ZrSn2S6 in C2/m, sheet, 2 layers | LDA | ionization energy: 6.71 eV
wurtzite AsGa | PBEsol | calculated band gap: 0.38 eV; vs observed: AsGa (F-43m): band gap = 1.43 eV (bulk)
GaAl2P2As in P1, neutral Ga-on-Al antisite (site 2 of 4), 24-atom cell, from the pure elements | r2SCAN (remark: doubtful: it includes the strain energy of another functional's geometry) | defect formation energy: 0.45 eV
fluorite-type CoSi2 in Fm-3m, Co-site Cu, substitution level 1/8 | PBE | density of states within about 0.4 eV of the Fermi level: 0.263 states/eV per atom
ε-Fe (0001) surface, slab thickness = 9.5 Å | r2SCAN (remark: doubtful: it includes the strain energy of another functional's geometry) | surface energy: 3.15 J/m2; vs observed: Fe (Im-3m): mean surface energy = 2.1 J/m² (generally measured just below the melting point)
Bi2NbVO8 in I-4m2, (100) surface, 7.4 Å film | LDA+U | calculated band gap: 3.13 eV
GeBi2Te4 in R3m | LDA | elastic constant C44: 37.94 GPa | Poisson's ratio (Hill average): 0.234
Ge4SSe3 in Pmc21, two-dimensional crystal, 2 monolayers | LDA | cleavage energy: 0.50 J/m2
ZrSeTe in P3m1 | PBE+D3(BJ) | lattice constant a: 3.801 Å | lattice constant c: 6.346 Å | density: 6.230 g/cm³ | mean distance to the nearest neighbour: 2.750 Å | mean spacing of the layers: 6.346 Å
CuNi in Pm-3m | PBE (remark: doubtful) | density of states within about 0.2 eV of the Fermi level: 1.248 states/eV per atom | spin polarisation near the Fermi level: -55.82 %
Ga2AlAs3 in Imm2, (010) surface, 6.0 Å film | PBEsol | surface energy: 0.72 J/m2
NbW2MoSe8 in Pmm2 | r²SCAN+rVV10 | density of states within about 0.4 eV of the Fermi level: 0.246 states/eV per atom
gamma-BLi3N2, N-site C, substitution level 1/8 | PBEsol | largest spin moment on one atom: 0.281 μB
AsIn3P2 in P3m1, neutral As-on-In antisite (next to 3 As and 1 P), 24 atoms per supercell | PBEsol | mean outward shift of the defect site's first shell of neighbours: -0.022 Å | largest shift of a host atom: 0.026 Å
HfW in Pm-3m | PBEsol | energy of formation: 0.20 eV/atom
FePSbSc3Y3 in Pm | PET-OMat-S (machine-learned potential) | volume: 22.8 Å³/atom
N2O12Si6Sr3 in P-3 | HSE06@PBE | calculated band gap: 6.27 eV
FeNi2Pd in I4/mmm | PBEsol (remark: without LO-TO splitting) | top optical phonon: 257 cm-1
Mg3O4Zn in P2/m, Zn-site Al, substitution level 1/4 | PBE | calculated widest gap near the Fermi level: 2.561 eV | calculated gap between filled and empty levels: 0.000 eV
CdHgS2 in P3m1 | HSE06@PBE | calculated smallest direct gap: 1.164 eV
1T-NiTe2 (10-10) surface, slab thickness = 10.0 Å | PBEsol | surface energy: 0.61 J/m2
AlGa2Li3O6 (100) surface in C2/m, slab thickness = 8.6 Å | HSE06@PBE | calculated band gap: 3.87 eV
alpha-GeS, two-dimensional crystal, number of layers: 1 | optB88-vdW | mean electron mass: 0.28 m_e
HfSe6Zr, two-dimensional crystal | PBEsol (remark: doubtful) | ionization energy: 5.16 eV